{"compound": "SiS3", "space_group": "C2", "method": "r²SCAN+rVV10", "mean atomic volume [Å³ per atom]": 26.5}
{"compound": "CdSiAsP", "space_group": "I212121", "method": "HSE", "mean atomic volume [Å³ per atom]": 22.6}
{"compound": "HfNbNi2 intermetallic", "space_group": "Pm", "method": "r²SCAN", "mean atomic volume [Å³ per atom]": 14.7}
{"compound": "Cu3FeGaRh3O9", "space_group": "P3m1", "method": "r²SCAN+U", "mean atomic volume [Å³ per atom]": 11.4}